GaIn₂Sc₂La in I4/mmm, No. 139 / WC / electronic density of states near the Fermi level (within about 0.4 eV): 0.721 states/eV per atom
Nb₂VC₂ in R3̄m, No. 166 / MACE-MPA-0 (machine-learned potential) / lowest zone-centre optic mode frequency (negative when imaginary): 127.1 cm-1
CsNaLiTaS4 in I-4, at 2 GPa / DFT (PBEsol) / lowest zone-centre optic mode frequency (negative when imaginary): 50.11 cm-1 / average high-frequency dielectric constant: 4.500 / isotropically averaged refractive index n(λ → ∞): 2.121 / refractive index difference n_e − n_o: 0.047
In₄SiGe₃O₁₄ in R3̄m, No. 166 / DD-RSH-CAM / computed band gap E_g: 4.43 eV
NbHf₃C₂N₂ in P6̄m2, No. 187 / DFT (PBEsol) / heat of formation: -1.18 eV per atom
Y2SiS in I41/amd / DFT (PBEsol) / electronic density of states near the Fermi level (within about 0.2 eV): 0.247 states/eV per atom / modulus of rigidity (Hill average): 52.33 GPa / E_Hill: 129.6 GPa / c11: 202.9 GPa / c12: 24.09 GPa / c13: 21.78 GPa
Al₄GaInP₂Sb₄ in Cm, No. 8 / r2SCAN+SOC / mean atomic volume: 27.0 Å3/atom
CuTi₂ in I4/mmm, No. 139 / MACE-MPA-0 (machine-learned potential) (remark: without LO-TO splitting) / highest optical phonon frequency at Γ: 284 cm-1